DFT results

With HSE06 (partly with r2SCAN force constants) + T-matrix and Boltzmann transport, we obtain for a substitutional tellurium impurity at the carbon site in 4H-carborundum (4H polytype, quasi-cubic (k) C site, neutral, 1e20 defects/cm³, averaged over directions) (remark: the same calculation in r2SCAN missed its lab check; from a small supercell, whose images affect the defect strongly) a lattice thermal conductivity κL at 300 K for a boundary mean free path of 20 nm of 23.8 W/m·K, a lattice thermal conductivity κL at 300 K for a boundary mean free path of 100 nm of 47.0 W/m·K and a lattice thermal conductivity κL at 300 K for a boundary mean free path of 1000 nm of 72.3 W/m·K.